First-principles data

RhCu5 (space group R32) by DFT (PBEsol) -> bulk modulus 185 GPa
Ta4IrRhNi16 (space group P-1) by r2SCAN meta-GGA -> avg. distance from Ir to its 12 NNs 2.602 Å